First-principles data

HfVB4 in P6/mmm was studied in phonons alone in r2SCAN, at 300 K, where its electronic mean free path ℓ at room temperature calculated with r²SCAN equals 11.5 nm.
rock-salt niobium carbide was studied in phonons alone in r2SCAN, at 300 K, where its electronic mean free path ℓ at room temperature calculated with r²SCAN equals 3.2 nm.
Within phonons alone in r2SCAN, at 300 K, Ta2NiRh5 in Pbam is found to have an electronic mean free path ℓ at room temperature calculated with r²SCAN of 8.6 nm.
tetragonal ZrNbN in P4/nmm, no. 129 was studied in phonons alone in r2SCAN, at 300 K, where its electronic mean free path ℓ at room temperature calculated with r²SCAN equals 5.8 nm.